DFT results

When C14H2F10N2O2 (P21/c) is calculated with r2SCAN+rVV10, the average Bader charge of C is 0.76 e, the average Bader charge of H is 0.54 e, the average Bader charge of O is -1.22 e, the average Bader charge of N is -1.32 e and the average Bader charge of F is -0.66 e.